At the HSE06 level, LiLaSn2 (space group Cmcm) (remark: doubtful: it includes the strain energy of another functional's geometry) shows an enthalpy of formation of -0.73 eV atom⁻¹.